Computed values

At the r2SCAN+rVV10 level, the reaction Si-C + CH3OH → Si-OCH3 + H-C of one molecule with one Si-C bond in SiCO glass without hydrogen (carbon content 9 at.%, represented by Si₄₂C₁₀O₆₄) (at one 1.94 Å bond picked for a low transition state, with the attacked Si bonded to 3 O and 1 C, and the leaving C to 4 Si at angles of 106°, 110° and 114° to the bond, with the molecule beside it, before it reacts) (remark: the glass is a bond-switching model) shows a leaving-group distance d(Si–C_lg) at the attacked Si of 1.99 Å, a Si(attacked)–O(molecule) distance of 2.22 Å, an O(molecule)–H(transferred) distance of 0.97 Å and a r(leaving C···transferred H) of 3.19 Å.